First-principles data

| Formula | Symmetry | System | Functional | IP [eV] |
|---|---|---|---|---|
| N₃ScY₂(112̄0) surface | P3̄m1 | 6.7 Å slab | DFT-HSE06 | 3.47 |
| pyrite-type FeTe₂(001) surface | Pa3̄ | 12.4 Å slab | DFT (LDA) | 4.81 |